Simulation summary

r2SCAN+U gives Mg8TiMo15O32 (C2/m) a maximum on-site magnetic moment of 1.75 Bohr magnetons and a saturation magnetic polarisation Js of 0.03 T.